First-principles data

Task: estimate the HSE06-D3(BJ)//r2SCAN+rVV10 result for the reaction O-W(NtBu)2(NMe2)* + H2S → O-W(NtBu)2(SH)* + HNMe2 (co-reactant's ligand exchange; following O-H* + W(NtBu)2(NMe2)2 → O-W(NtBu)2(NMe2)* + HNMe2; the grafted W is bonded to one O of the surface) on α-cristobalite SiO2(101) with 4.9 single silanols per nm² (1.63 nm² cell) (remark: r2SCAN+rVV10 missed its lab check on barriers; a lower path may exist).
Answer: intrinsic activation energy (adsorbed state to transition state) 1.18 eV, relative energy of the TS (separated reactants = 0) 0.63 eV and reverse barrier from the adsorbed products 1.45 eV

Q: What does ωB97M-V/SMD//B3LYP-D4 give for H$_3$PO$_4$-assisted hydrolysis of the Ge–Ge bond in the germanium cluster model GeH(OH)$_2$-GeH$_3$ in aqueous solution (3 more waters included explicitly, 1 mol dm⁻³ etchant, proceeds directly with no adduct) (remark: this method missed its lab check)?
A: The ΔG$_{RC}$ relative to isolated reactants (T = 25 °C) is 12.3 kJ/mol, the G(TS1) − G(separated reactants) for Ge–O formation, Ge–Ge cleavage and H transfer at 25 °C is 152.4 kJ/mol, the ΔG of the intermediate vs. separated reactants (bond broken, new group bound to the center, 25 °C) is 145.7 kJ/mol, the ΔG(separated reactants → TS2) at 25 °C with 2 H transfers in TS2 is 146.7 kJ/mol and the ΔG of the product complex vs. separated reactants (25 °C) is 12.4 kJ/mol.

Task: estimate the HSE06 result for free-standing single layer of 1T-HfS$_2$ with one adsorbed chromium atom (remark: not checked against measurements).
Answer: binding energy of the free neutral atom to the sheet (positive if bound) 1.79 eV

Task: estimate the r2SCAN on HSE06 geometries result for the Ge$_{Al}$–Mg$_{Al}$ pair in alpha-aluminium oxide (charge +1, spin 1/2, about C1 symmetry, nucleus: Mg with 6 O at 1.93 to 2.11 Å, part of the defect, 2.01 Å from the atom with the most spin) (remark: HSE06, which gave the structure, may spread the hole too far).
Answer: Voronoi spin population of the atom 0.000 electrons

Task: estimate the HSE06 on r2SCAN geometries result for an O atom (neighbours Ga at 1.79 Å (which has 3 O), Zn at 1.93 Å (4 O), Zn at 2.08 Å (3 O); 2.2 Å from the defect) at an O vacancy holding one H (charge 0; as H on metal; the missing O was bonded to 2 Ga and 2 Zn; nearest metals Zn at 1.7 Å, Zn at 2.0 Å, Ga at 2.2 Å, Ga at 2.4 Å and Zn at 3.4 Å) in amorphous InGaZnO4 (remark: not checked against measurements; a learned potential made the glass; this form is never the stable one in HSE06).
Answer: ¹⁷O a$_{iso}$ -34.0 MHz, ¹⁷O hyperfine tensor eigenvalue closest to zero -18.5 MHz, ¹⁷O hyperfine tensor eigenvalue of second-largest magnitude -19.5 MHz and ¹⁷O HFC tensor principal value of greatest magnitude -63.8 MHz

Task: estimate the r2SCAN result for a Zn$_{N}$ center in tetragonal Ta$_4$N$_5$ (#87) (lowest of the nonequivalent sites, elemental-reference or zero-vacancy-energy bounds for the rich limits, equilibrium with other compounds disregarded) (remark: not checked against measurements).
Answer: solution energy of Zn under Ta-rich conditions, relative to bulk Zn 1.95 eV and solution energy of Zn under N-rich conditions, relative to bulk Zn 3.52 eV

Q: What does HSE06 on r2SCAN geometries give for Mg-doped SiGe (F-43m, 6.25% of Ge sites substituted, 1.5×10²¹ cm⁻³) (long-range-ordered alloy, regularly spaced neutral dopants, constrained to the pristine r2SCAN cell, no SO coupling) (remark: not checked against measurements; its carriers are neither clearly free nor bound)?
A: The energy of the L valley above the CBM (undoped) is 0.426 eV.

Task: estimate the r2SCAN+rVV10 result for the reaction Si-O + NH3 → Si-NH2 + H-O of one molecule with one Si-O bond in amorphous-phase Zn$_2$SiO$_4$ (minimum encountered when sampling such bonds) (remark: barely checked against measurements; a learned potential made the glass; probably about 0.2 eV too low, to judge by coupled cluster on molecules; the search is unsure in glasses with a metal; includes a lasting rearrangement of the glass).
Answer: ΔE‡ (relative to the separated gas molecule and glass) 0.23 eV

Task: estimate the r2SCAN+rVV10 result for the etch step (*GeH)(*Si)2Si(OH) + HCl(g) → (*GeH)(*Si)2SiCl + H2O(g) (HCl replacing OH) on Si0.5Ge0.5(100), with OH on each dimer's Si and H on its Ge, on alternate sides of the row (at the Si that starts bonded to O at 1.66, Si at 2.35, Si at 2.36 and Ge at 2.47 Å, whose 1.66 Å bond breaks, 1.22 nm² cell) (remark: its k-points omit Γ, so the gap may be too wide; one random arrangement of the alloy).
Answer: E$_{LUMO}$ of the reacted slab (E$_{vac}$ = 0, any gas product removed) -3.42 eV

Q: What does r2SCAN give for a Zn atom (bonded to 4 O; to 5 O without the defect; 3.56 Å from the defect) at two interstitial H from a split H2 (charge 0; as one H on metal and a hydroxyl; the metals nearest to either H are In at 1.8 Å, In at 2.6 Å, In at 2.6 Å, In at 2.6 Å and In at 2.7 Å) in amorphous indium gallium zinc oxide with an atomic ratio of In:Ga:Zn = 4:1:1 (remark: not checked against measurements; a learned potential made the glass; with the core hole its sign may differ)?
A: The ΔE$_B$(Zn 1s, initial state) with respect to the pristine-film Zn average is 0.55 eV and the Zn 1s binding energy shift in the initial-state approximation, relative to the same atom without the defect is 0.04 eV.

Task: estimate the optB88-vdW//rev-vdW-DF2 result for CH$_3$CCHCCH$_2$* on Al/Cu-terminated η2-CuAl(001), Miller indices in the b < c < a setting (remark: the same calculation in rev-vdW-DF2 missed its lab check).
Answer: formation energy with CH$_4$(g) and H$_2$(g) as reference states 4.70 eV

Task: estimate the r2SCAN+rVV10 result for the band of the skeletal bend at N bonded to two C and Hf (mixed with the antisymmetric Hf-N stretch of N bonded to two C and Hf; rock of CH3 bonded to N; one mode per cell) at the reacting site after the step O-H* + Hf(NMe2)4 → O-Hf(NMe2)3* + HNMe2 on hydroxylated MgO(111), bridging OH density 13.1/nm² (0.9 nm² surface cell) (remark: not checked against measurements; the product may have lower forms).
Answer: I$_{IR}$ per cell (E ⊥ surface) 4.1 km/mol

Q: What does r2SCAN+rVV10//rev-vdW-DF2 give for the elementary step NH$_3$(ad) → NH$_2$(ad) + H(ad) on acac-modified Ir(211) (ligand density 1.6 nm⁻²) (1.82 nm² cell, acac: acetylacetonate) (remark: the same calculation in rev-vdW-DF2 missed its lab check on clean surfaces' barriers; the layer has a lower arrangement that the search missed; counts from the reactant's rearranged layer; the search may have missed a lower arrangement of the layer; the clean surface's cell may differ in width)?
A: The ΔE$_{TS}$ relative to the clean surface (gas-phase reference for both) is 0.26 eV.

Task: estimate the optB88-vdW on rev-vdW-DF2 geometries result for an ordered monolayer of the carboxylic acid C7H6O2 (R-COOH → RCOO* + ½ H2, R = phenyl) on bare WC(0001), ending in W (grafting density 3.42 molecules/nm², 1 per simulation cell) (remark: not checked against measurements; noisy by about 0.05 eV).
Answer: Φ$_{bare}$ 5.07 eV

Task: estimate the PBE0-D3(BJ)//ωB97X-D3(BJ) result for the reactant complex of the gas-phase protolysis Ru(acac)2(CO)2 + HCOOH → Ru(HCOO)(acac)(CO)2 + Hacac (singlet; Hacac: acetylacetone (enol), acac: acetylacetonate) (remark: not checked against measurements).
Answer: ΔH_298 with respect to the isolated reactants -47.7 kJ/mol

Task: estimate the ωB97M-V//r2SCAN+rVV10 result for the reaction O-H* + WF6 → O-WF5* + HF (first ligand exchange) on hydroxylated β-Ga$_2$O$_3$(010) surface (5.8 terminal OH nm⁻², 5.8 bridging OH nm⁻²) (1.37 nm² supercell) (remark: r2SCAN+rVV10 missed its lab check on barriers; a higher saddle may lie on the way; a lower path may exist).
Answer: saddle-point energy relative to the separated reactants -0.41 eV, activation energy of the reverse reaction starting from an intermediate 0.77 eV and maximum uphill energy along the full pathway through desorption, from any state to any later one 0.68 eV